Relaxed structures from a DFT study of interstitial Ag at the Cd core of the Frank partial of interstitial type in CdTe (F-43m)

They can include metastable forms and reference structures, such as a clean host or a free molecule. Learned potentials proposed many of the starting structures, and made any amorphous part.

The defect in the dipole's cell (AgCd312Te312, charge -1), relaxed in r2SCAN:
625
Lattice="24.1519 -24.6526 0.0031 23.9229 24.6526 -0.1369 0 0 18.5481" pbc="T T T"
Cd 41.699 2.25 -0.073
Te 25.316 3.314 -0.056
Te 33.57 3.445 -0.101
Cd 28.042 4.231 -0.06
Te 41.405 5.051 -0.126
Cd 35.905 5.152 -0.104
Te 19.862 7.137 -0.06
Te 28.043 7.093 -0.084
Cd 22.586 8.012 -0.072
Cd 30.709 8.131 -0.099
Cd 38.496 9.31 -0.129
Te 22.67 10.867 -0.088
Te 30.754 11.004 -0.11
Te 14.637 11.631 -0.053
Cd 25.363 11.795 -0.098
Cd 17.41 12.189 -0.069
Cd 33.292 12.327 -0.119
Te 25.409 14.64 -0.113
Te 17.383 15.02 -0.085
Cd 28.067 15.636 -0.119
Te 28.067 18.474 -0.131
Cd 27.926 -18.433 -0.023
Te 27.926 -15.617 -0.022
Cd 30.618 -14.765 -0.019
Cd 22.64 -14.654 -0.021
Te 14.688 -12.511 0.016
Te 30.628 -11.95 -0.025
Te 22.639 -11.824 -0.021
Cd 33.4 -11.351 -0.026
Cd 17.257 -11.253 -0.002
Cd 25.309 -10.838 -0.026
Te 9.502 -9.485 0.011
Te 33.362 -8.502 -0.033
Te 17.361 -8.41 -0.003
Cd 12.048 -8.167 0.032
Te 25.352 -8 -0.03
Cd 36.147 -7.974 -0.036
Cd 19.939 -7.162 -0.02
Cd 28.059 -7.086 -0.032
Cd 6.758 -5.105 0.022
Te 36.091 -5.11 -0.009
Te 19.969 -4.303 -0.021
Te 28.144 -4.236 -0.038
Cd 30.897 -3.396 -0.035
Cd 22.646 -3.304 -0.032
Te 6.704 -2.286 0.004
Te 31.025 -0.504 -0.04
Te 22.63 -0.447 -0.039
Cd 17.053 0.311 -0.028
Cd 25.359 0.457 -0.039
Cd 33.766 0.523 -0.014
Te 17.015 3.319 0.023
Cd 19.744 4.252 -0.034
Te 11.857 8.549 0.028
Cd 14.699 8.765 -0.03
Te 12.218 -5.341 0.058
Cd 11.826 5.792 0.298
Cd 37.729 1.82 0.878
Te 8.072 1.552 2.016
Te 43.057 -2.341 2.142
Cd 40.409 -1.421 2.07
Cd 13.664 -1.051 2.096
Cd 39.872 5.719 2.142
Te 40.216 -5.785 2.204
Cd 42.968 -5.153 2.194
Te 16.006 -4.688 2.242
Cd 8.052 -1.245 2.234
Cd 29.544 0.424 2.25
Te 40.272 1.375 2.167
Cd 5.369 2.389 2.188
Cd 45.547 2.403 2.165
Te 29.464 3.3 2.248
Te 12.856 4.1 2.239
Cd 32.15 4.321 2.242
Te 37.378 4.358 2.166
Te 23.959 7.08 2.246
Te 32.095 7.222 2.221
Cd 26.664 8.017 2.235
Cd 34.552 8.698 2.213
Te 26.723 10.872 2.22
Te 18.64 11.075 2.249
Te 34.684 11.542 2.207
Cd 21.369 11.863 2.234
Cd 29.384 11.906 2.21
Te 21.405 14.701 2.217
Te 29.446 14.76 2.199
Cd 24.094 15.601 2.208
Cd 16.076 16.049 2.227
Cd 32.036 15.957 2.199
Te 24.1 18.436 2.192
Cd 26.751 19.416 2.19
Cd 24.124 23.22 2.175
Te 24.24 -23.262 2.289
Te 21.402 -19.44 2.307
Cd 24.024 -18.415 2.301
Te 15.999 -16.107 2.31
Te 31.922 -15.758 2.287
Te 23.97 -15.592 2.299
Cd 18.591 -14.925 2.307
Cd 26.627 -14.619 2.29
Te 34.688 -12.364 2.313
Te 18.652 -12.088 2.308
Cd 13.288 -11.755 2.344
Te 26.645 -11.793 2.292
Cd 21.261 -10.932 2.296
Cd 29.348 -10.907 2.288
Te 37.433 -9.078 2.274
Te 21.312 -8.085 2.294
Te 29.393 -8.073 2.283
Cd 15.943 -7.543 2.284
Cd 32.15 -7.317 2.276
Cd 23.983 -7.078 2.287
Te 8.216 -5.864 2.315
Te 32.221 -4.445 2.277
Te 24.039 -4.229 2.278
Cd 35.013 -3.716 2.296
Cd 18.563 -3.398 2.298
Cd 26.75 -3.308 2.273
Te 2.839 -2.401 2.33
Te 35.187 -0.766 2.311
Te 18.505 -0.514 2.295
Te 26.796 -0.453 2.264
Cd 21.212 0.469 2.273
Te 21.166 3.332 2.28
Cd 23.907 4.223 2.264
Cd 15.647 4.582 2.265
Te 5.046 5.201 2.277
Cd 7.694 6.089 2.283
Te 15.839 7.499 2.276
Cd 18.59 8.215 2.26
Cd 13.348 12.717 2.269
Te 13.425 -8.917 2.368
Cd 10.793 -4.603 2.371
Cd 10.538 9.468 2.378
Te 10.864 -1.766 2.468
Te 44.265 1.394 4.447
Cd 38.917 -4.814 4.545
Te 39.035 -2.017 4.461
Cd 44.353 -1.417 4.457
Cd 36.995 0.052 4.542
Te 4.008 1.439 4.496
Cd 41.616 2.323 4.46
Cd 8.977 2.356 4.543
Cd 35.893 4.976 4.516
Te 41.369 5.107 4.462
Cd 11.785 5.467 4.451
Te 35.989 7.855 4.487
Cd 30.71 8.128 4.541
Cd 38.492 9.256 4.492
Te 30.753 11.002 4.53
Cd 25.367 11.8 4.538
Cd 33.29 12.326 4.53
Te 25.42 14.646 4.525
Te 17.363 15.001 4.544
Cd 28.079 15.649 4.517
Cd 20.107 15.7 4.533
Te 20.118 18.522 4.509
Te 28.098 18.49 4.501
Cd 22.797 19.416 4.506
Te 22.835 22.248 4.48
Cd 25.512 -22.243 4.576
Te 25.301 -19.419 4.614
Cd 20.071 -18.52 4.619
Cd 27.938 -18.442 4.6
Te 20.005 -15.71 4.626
Te 27.921 -15.624 4.602
Cd 30.608 -14.765 4.585
Cd 22.636 -14.652 4.616
Te 14.701 -12.554 4.642
Te 30.628 -11.949 4.602
Te 22.633 -11.823 4.617
Cd 33.392 -11.315 4.625
Cd 17.249 -11.242 4.613
Cd 25.304 -10.846 4.61
Te 33.362 -8.477 4.599
Te 17.34 -8.396 4.6
Te 25.342 -8.009 4.606
Cd 36.149 -7.959 4.585
Cd 19.932 -7.18 4.61
Cd 28.049 -7.104 4.599
Cd 6.79 -5.075 4.611
Te 36.098 -5.09 4.592
Te 19.975 -4.32 4.596
Te 28.112 -4.257 4.594
Cd 14.687 -3.945 4.632
Cd 30.861 -3.435 4.584
Cd 22.65 -3.307 4.592
Te 6.823 -2.244 4.579
Cd 4.139 -1.38 4.625
Te 22.639 -0.451 4.579
Te 30.912 -0.546 4.588
Cd 17.103 0.409 4.619
Cd 33.653 0.366 4.568
Cd 25.369 0.454 4.574
Te 25.321 3.31 4.578
Te 33.549 3.33 4.561
Te 16.969 3.36 4.582
Cd 28.047 4.225 4.561
Cd 19.726 4.251 4.588
Te 8.974 5.161 4.605
Te 19.862 7.137 4.581
Te 28.045 7.089 4.55
Cd 22.588 8.011 4.566
Te 11.841 8.31 4.631
Cd 14.651 8.729 4.58
Te 22.676 10.867 4.553
Te 14.6 11.592 4.592
Cd 17.375 12.165 4.561
Te 9.498 -9.485 4.662
Cd 12.023 -8.124 4.685
Te 14.581 -1.088 4.683
Te 12.132 -5.29 4.756
Te 11.718 1.758 4.949
Cd 11.559 -1.101 5.093
Cd 37.702 1.865 6.409
Cd 40.524 -1.357 6.741
Cd 42.988 -5.159 6.838
Te 43.127 -2.351 6.806
Te 7.681 1.393 6.809
Cd 45.509 2.367 6.773
Cd 40.009 5.789 6.818
Cd 34.581 8.635 6.808
Te 34.697 11.489 6.829
Cd 29.378 11.903 6.845
Te 29.438 14.757 6.838
Cd 24.093 15.606 6.84
Cd 32.017 15.974 6.834
Te 24.106 18.442 6.822
Cd 26.761 19.427 6.814
Cd 24.111 23.242 6.79
Te 24.246 -23.237 6.901
Te 21.376 -19.466 6.937
Te 29.209 -19.4 6.929
Cd 23.999 -18.438 6.924
Te 31.908 -15.711 6.917
Te 23.958 -15.614 6.932
Cd 18.608 -14.879 6.939
Cd 26.62 -14.657 6.926
Te 34.692 -12.4 6.923
Te 18.644 -12.051 6.941
Te 26.618 -11.83 6.928
Cd 29.321 -10.97 6.925
Cd 21.263 -10.922 6.936
Te 37.424 -9.063 6.91
Te 21.304 -8.078 6.933
Te 29.333 -8.138 6.921
Cd 15.97 -7.613 6.946
Cd 32.082 -7.418 6.923
Cd 23.978 -7.077 6.923
Te 40.239 -5.81 6.851
Te 16.088 -4.762 6.932
Te 32.086 -4.563 6.916
Te 24.02 -4.23 6.918
Cd 34.885 -3.996 6.948
Cd 18.605 -3.388 6.914
Cd 26.733 -3.317 6.911
Te 2.836 -2.386 6.921
Te 18.545 -0.511 6.913
Te 26.755 -0.463 6.905
Cd 29.494 0.421 6.892
Cd 21.236 0.472 6.895
Te 40.508 1.438 6.862
Cd 5.082 2.446 6.887
Te 21.156 3.335 6.905
Te 29.44 3.293 6.887
Cd 23.897 4.222 6.89
Cd 32.13 4.287 6.872
Te 37.416 4.613 6.894
Cd 7.719 6.152 6.912
Te 23.96 7.077 6.882
Te 32.1 7.192 6.853
Te 15.816 7.484 6.912
Cd 26.663 8.014 6.866
Cd 18.585 8.217 6.897
Cd 10.544 9.411 6.92
Te 26.72 10.868 6.856
Te 18.632 11.076 6.882
Cd 21.363 11.865 6.868
Cd 13.34 12.731 6.909
Te 21.402 14.707 6.854
Cd 16.075 16.022 6.866
Te 16.014 -16.051 6.962
Cd 13.29 -11.787 6.954
Te 13.437 -8.951 6.976
Te 8.158 -5.85 6.961
Cd 8.075 -1.42 6.963
Te 34.621 -1.082 7.003
Cd 15.913 4.536 6.973
Cd 10.692 -4.53 7.09
Te 12.982 4.714 7.106
Te 10.748 -1.761 7.607
Te 12.015 2.129 7.662
Cd 36.894 -0.224 8.429
Te 14.538 -0.923 8.822
Cd 9.226 2.518 8.813
Te 39.004 -2.032 9.036
Cd 38.877 -4.843 9.143
Cd 44.372 -1.431 9.15
Te 44.331 1.385 9.143
Cd 38.488 9.284 9.14
Cd 33.291 12.32 9.132
Te 28.066 18.476 9.142
Cd 22.814 19.422 9.143
Te 22.86 22.254 9.124
Cd 25.456 -22.229 9.241
Te 25.288 -19.408 9.245
Cd 27.926 -18.435 9.247
Te 30.628 -11.954 9.248
Cd 33.4 -11.358 9.248
Cd 25.302 -10.853 9.247
Te 33.358 -8.509 9.238
Te 25.331 -8.017 9.244
Cd 36.14 -7.974 9.24
Cd 28.037 -7.118 9.242
Te 28.088 -4.272 9.235
Cd 14.666 -3.766 9.162
Cd 30.832 -3.448 9.236
Cd 22.637 -3.312 9.239
Te 22.609 -0.455 9.229
Cd 17.057 0.307 9.243
Cd 25.331 0.453 9.215
Te 3.935 1.426 9.232
Cd 41.711 2.323 9.222
Te 25.304 3.309 9.213
Te 33.522 3.291 9.198
Cd 19.744 4.248 9.236
Cd 28.027 4.225 9.199
Cd 35.74 5.081 9.151
Te 41.402 5.103 9.165
Te 9.054 5.257 9.223
Te 19.862 7.135 9.213
Te 28.039 7.088 9.185
Te 35.956 7.912 9.178
Cd 22.586 8.009 9.199
Cd 30.706 8.123 9.16
Cd 14.7 8.763 9.243
Te 22.669 10.865 9.187
Te 30.753 10.997 9.159
Te 14.639 11.629 9.218
Cd 25.36 11.794 9.173
Cd 17.412 12.193 9.207
Te 25.408 14.64 9.16
Te 17.382 15.025 9.19
Cd 28.064 15.639 9.153
Cd 20.124 15.723 9.175
Te 20.128 18.546 9.166
Cd 20.103 -18.507 9.265
Te 20.004 -15.702 9.26
Te 27.925 -15.619 9.25
Cd 30.618 -14.768 9.255
Cd 22.64 -14.657 9.252
Te 14.677 -12.531 9.291
Te 22.63 -11.828 9.253
Cd 17.245 -11.263 9.271
Te 9.503 -9.492 9.275
Te 17.353 -8.419 9.271
Cd 12.05 -8.173 9.299
Cd 19.931 -7.169 9.252
Te 12.221 -5.346 9.328
Cd 6.757 -5.102 9.293
Te 36.07 -5.103 9.289
Te 19.959 -4.31 9.252
Te 6.701 -2.283 9.279
Cd 4.039 -1.394 9.269
Te 30.796 -0.559 9.266
Te 17.016 3.317 9.295
Te 11.858 8.55 9.301
Cd 33.524 0.268 9.358
Cd 11.826 5.794 9.572
Cd 37.729 2.07 9.653
Te 8.077 1.553 11.288
Te 42.984 -2.302 11.436
Cd 40.339 -1.331 11.415
Cd 13.67 -1.05 11.368
Cd 45.576 2.409 11.44
Te 37.437 -9.087 11.539
Te 40.204 -5.777 11.485
Cd 42.952 -5.123 11.47
Te 16.004 -4.69 11.517
Te 32.183 -4.469 11.544
Cd 8.057 -1.245 11.505
Te 40.155 1.462 11.457
Cd 5.375 2.391 11.457
Te 29.424 3.3 11.525
Te 12.857 4.101 11.512
Cd 23.901 4.218 11.538
Cd 32.115 4.296 11.497
Te 37.379 4.388 11.49
Cd 15.648 4.58 11.538
Te 5.046 5.202 11.549
Cd 39.92 5.764 11.461
Te 23.956 7.075 11.519
Te 32.077 7.201 11.488
Te 15.84 7.497 11.55
Cd 26.659 8.015 11.502
Cd 18.592 8.215 11.534
Cd 34.509 8.714 11.465
Te 26.722 10.869 11.49
Te 18.641 11.076 11.524
Te 34.673 11.55 11.47
Cd 21.369 11.864 11.508
Cd 29.38 11.907 11.474
Cd 13.349 12.708 11.54
Te 21.405 14.704 11.492
Te 29.446 14.761 11.467
Cd 24.095 15.602 11.482
Cd 32.036 15.96 11.459
Cd 16.078 16.051 11.505
Te 24.101 18.437 11.465
Cd 26.754 19.416 11.464
Cd 24.114 23.217 11.456
Te 24.259 -23.263 11.562
Te 21.414 -19.438 11.58
Cd 24.038 -18.413 11.574
Te 15.988 -16.079 11.599
Te 31.922 -15.758 11.562
Te 23.971 -15.592 11.572
Cd 18.596 -14.918 11.583
Cd 26.629 -14.624 11.564
Te 34.689 -12.365 11.589
Te 18.644 -12.084 11.585
Cd 13.284 -11.757 11.616
Te 26.641 -11.798 11.566
Cd 21.256 -10.935 11.571
Cd 29.345 -10.919 11.563
Te 13.423 -8.919 11.64
Te 21.3 -8.09 11.569
Te 29.383 -8.086 11.557
Cd 15.941 -7.545 11.559
Cd 32.142 -7.341 11.551
Cd 23.971 -7.089 11.564
Te 8.219 -5.862 11.583
Cd 10.796 -4.603 11.639
Te 24.014 -4.242 11.556
Cd 34.945 -3.669 11.561
Cd 18.561 -3.401 11.574
Cd 26.723 -3.329 11.554
Te 2.83 -2.401 11.606
Te 35.132 -0.76 11.567
Te 18.503 -0.517 11.57
Te 26.699 -0.474 11.551
Cd 29.407 0.431 11.561
Cd 21.209 0.465 11.55
Te 21.162 3.329 11.554
Cd 7.695 6.089 11.556
Te 10.869 -1.765 11.738
Cd 10.539 9.466 11.653
Cd 37.776 2.118 13.36
Cd 44.325 -1.435 13.75
Cd 33.514 0.33 13.698
Te 44.306 1.382 13.723
Cd 41.686 2.319 13.705
Cd 11.784 5.466 13.725
Cd 25.533 -22.238 13.846
Cd 36.146 -7.985 13.848
Te 36.083 -5.114 13.808
Cd 38.891 -4.847 13.836
Te 6.83 -2.247 13.85
Te 39.026 -2.036 13.807
Te 4.023 1.438 13.768
Cd 8.976 2.357 13.818
Te 33.519 3.322 13.818
Cd 28.028 4.231 13.847
Cd 35.749 5.109 13.82
Te 41.4 5.1 13.755
Te 28.032 7.093 13.825
Te 35.952 7.933 13.762
Cd 22.589 8.009 13.84
Cd 30.693 8.136 13.804
Cd 38.499 9.278 13.795
Te 22.678 10.865 13.824
Te 30.747 11.008 13.796
Cd 25.37 11.797 13.811
Cd 17.376 12.168 13.835
Cd 33.276 12.345 13.79
Te 25.424 14.644 13.796
Te 17.363 15.006 13.822
Cd 28.083 15.647 13.789
Cd 20.105 15.71 13.804
Te 20.113 18.535 13.774
Te 28.103 18.488 13.773
Cd 22.798 19.414 13.78
Te 22.814 22.246 13.758
Te 25.307 -19.416 13.889
Cd 20.102 -18.509 13.895
Cd 27.944 -18.441 13.876
Te 20.009 -15.704 13.901
Te 27.923 -15.623 13.878
Cd 30.61 -14.767 13.861
Cd 22.642 -14.65 13.891
Te 14.693 -12.538 13.923
Te 30.626 -11.951 13.879
Te 22.633 -11.822 13.891
Cd 33.39 -11.321 13.902
Cd 17.248 -11.237 13.894
Cd 25.305 -10.848 13.885
Te 9.493 -9.47 13.929
Te 33.357 -8.482 13.877
Te 17.337 -8.392 13.878
Te 25.338 -8.012 13.881
Cd 19.93 -7.18 13.89
Cd 28.045 -7.112 13.874
Cd 6.796 -5.078 13.883
Te 19.971 -4.321 13.875
Te 28.099 -4.264 13.872
Cd 14.688 -3.942 13.907
Cd 30.847 -3.454 13.859
Cd 22.646 -3.31 13.877
Cd 4.147 -1.381 13.893
Te 30.82 -0.559 13.857
Te 22.623 -0.455 13.868
Cd 17.105 0.41 13.896
Cd 25.345 0.455 13.89
Te 25.308 3.31 13.86
Te 16.97 3.36 13.857
Cd 19.726 4.25 13.865
Te 8.973 5.161 13.879
Te 19.863 7.136 13.854
Te 11.842 8.309 13.905
Cd 14.652 8.727 13.854
Te 14.603 11.59 13.865
Cd 12.023 -8.118 13.956
Te 12.131 -5.285 14.028
Te 14.582 -1.085 13.957
Te 11.717 1.759 14.223
Cd 36.856 -0.282 14.314
Cd 11.559 -1.1 14.364
Cd 45.544 2.381 16.048
Te 40.234 -5.807 16.137
Cd 42.984 -5.16 16.11
Te 43.09 -2.35 16.099
Te 34.752 -1.089 16.07
Te 7.682 1.392 16.085
Te 40.505 1.415 16.074
Cd 32.115 4.322 16.135
Te 37.409 4.601 16.069
Cd 40.002 5.774 16.104
Te 32.085 7.223 16.117
Cd 26.663 8.017 16.148
Cd 34.541 8.697 16.093
Te 26.722 10.871 16.132
Te 34.679 11.54 16.099
Cd 21.365 11.864 16.138
Cd 29.381 11.904 16.12
Te 21.404 14.705 16.119
Te 29.44 14.757 16.112
Cd 24.096 15.601 16.111
Cd 16.073 16.026 16.147
Cd 32.02 15.974 16.112
Te 24.112 18.437 16.091
Cd 26.767 19.423 16.086
Cd 24.123 23.241 16.051
Te 24.272 -23.238 16.168
Te 21.39 -19.458 16.215
Te 29.209 -19.4 16.206
Cd 24.012 -18.43 16.202
Te 16.021 -16.062 16.243
Te 31.908 -15.712 16.193
Te 23.964 -15.607 16.207
Cd 18.61 -14.881 16.219
Cd 26.626 -14.649 16.203
Te 34.692 -12.401 16.2
Te 18.648 -12.051 16.216
Cd 13.286 -11.768 16.238
Te 26.625 -11.821 16.203
Cd 29.327 -10.956 16.201
Cd 21.268 -10.92 16.213
Te 37.423 -9.067 16.179
Te 21.311 -8.075 16.209
Te 29.346 -8.123 16.197
Cd 15.97 -7.606 16.225
Cd 32.095 -7.397 16.203
Cd 23.985 -7.071 16.201
Te 8.159 -5.85 16.237
Te 16.087 -4.756 16.209
Te 32.12 -4.538 16.186
Te 24.032 -4.223 16.197
Cd 34.934 -4.022 16.175
Cd 18.605 -3.385 16.193
Cd 26.747 -3.307 16.199
Te 2.846 -2.39 16.187
Cd 8.076 -1.421 16.236
Cd 40.466 -1.39 16.162
Te 18.543 -0.508 16.193
Te 26.782 -0.453 16.198
Cd 29.53 0.432 16.234
Cd 21.234 0.475 16.186
Cd 5.083 2.445 16.166
Te 21.156 3.338 16.184
Te 29.44 3.303 16.163
Cd 23.897 4.225 16.177
Cd 15.912 4.537 16.248
Cd 7.72 6.151 16.188
Te 23.96 7.08 16.159
Te 15.816 7.486 16.188
Cd 18.586 8.217 16.17
Cd 10.544 9.41 16.194
Te 18.633 11.076 16.155
Cd 13.341 12.728 16.182
Te 13.434 -8.934 16.252
Cd 10.692 -4.529 16.365
Te 12.981 4.713 16.38
Cd 37.702 1.804 16.488
Te 10.75 -1.76 16.879
Te 12.015 2.128 16.936
Ag 36.581 -0.2 18.043
Te 14.535 -0.919 18.099
Cd 9.225 2.516 18.09
Cd 38.909 -4.763 18.429
Cd 14.663 -3.761 18.439
Te 38.844 -1.972 18.36
Cd 44.41 -1.429 18.404
Te 44.35 1.382 18.389
Te 35.96 7.985 18.42
Cd 20.127 15.711 18.443
Te 20.135 18.531 18.427
Cd 22.818 19.414 18.412
Te 22.888 22.244 18.385
Cd 25.455 -22.23 18.524
Te 25.288 -19.408 18.525
Cd 20.082 -18.518 18.538
Te 20.008 -15.709 18.534
Cd 4.042 -1.395 18.538
Te 3.934 1.424 18.509
Te 9.054 5.255 18.498
